DFT results

Crystal  Symmetry  Functional  Result
Ge2 La1 Mn1 Nb1  No. 119  r²SCAN  unscreened Drude plasma energy 2.13 eV; lowest principal unscreened plasma frequency 2.02 eV; position of the lowest plasmon resonance 15.27 eV; solar-weighted absorptance of an optically thick sample 51 %; daylight transmittance of a 10 nm film 24 %; spectral width of the hyperbolic regime 0.00 eV
Ac1 As1 Mn1 O6  No. 149  r²SCAN+U  electron effective mass for density of states calculations 9.1 m₀; conduction band effective density of states Nc at 300 K 6.9e+20 cm^-3; energy offset of the next same-spin conduction band 0.12 eV; mh* 9.0 m₀; density of states effective mass of holes 10 m₀; 300 K effective density of valence-band states NV 8e+20 cm^-3
C₆H₆N₄S₄  No. 15  r²SCAN+rVV10  C–H nearest-neighbor distance 1.09 Å; C–N nearest-neighbor distance 1.30 Å; C–S nearest-neighbor distance 1.72 Å
Ag1 Pd1 Zn2  No. 10  r²SCAN  Vzz(Pd) -1.99 ×10²¹ V/m²; η of the EFG at Pd 0.86; magnitude of the Pd quadrupole coupling constant 31.8 MHz; highest Pd NQR frequency 8.60 MHz; Vzz(Ag) 2.17 ×10²¹ V/m²; η of the EFG at Ag 0.38